Crystal, Space group, Functional, Result
Tl2SrFeCl6, P21/c, r²SCAN+U+rVV10, total magnetic moment per atom 0.00 μB/atom
Co6HfGe6, P6/mmm, r2SCAN, E_f -0.16 eV/atom
Ca8Ga2Ge, C2/m, r2SCAN, Ca 3d contribution to N(EF) in states per eV per Ca atom 0.34; Ga 4s contribution to N(EF) in states per eV per Ga atom 0.018; Ga 4p contribution to N(EF) in states per eV per Ga atom 0.18; Ge 4s contribution to N(EF) in states per eV per Ge atom 0.017; Ge 4p contribution to N(EF) in states per eV per Ge atom 0.15
RuNa6F12, P-1, HSE06, calculated E_gap 2.39 eV